Computed values

We ran rMS-RPBEl on delta-Pd₂Al₃ and found that its density of states within about 0.4 eV of the Fermi level is 0.236 states/eV per atom.

We ran r2SCAN on Mo substituting for Ti (8-fold site) in Ti3Co5 [Cmmm] (1 in 12) and found that its density of states within about 0.4 eV of the Fermi level is 0.587 states/eV per atom, its spin polarisation near the Fermi level is 11.90 %, its net spin moment of the cell is 8.867 μB and its largest spin moment on one atom is 1.255 μB.

When the K₂NaNbO₄ (1 0 0) surface [I4̄] (14.3 Å film) is calculated with PBEsol, the mean distance to the nearest neighbour is 2.084 Å, the distance between the film's outermost nuclei is 13.08 Å and the shortest distance between two atoms is 1.819 Å.

When the UB₂C (0 0 1) surface [Pmma] (8.1 Å film) is calculated with r2SCAN, the mean distance to the nearest neighbour is 1.731 Å, the distance between the film's outermost nuclei is 6.698 Å and the shortest distance between two atoms is 1.473 Å.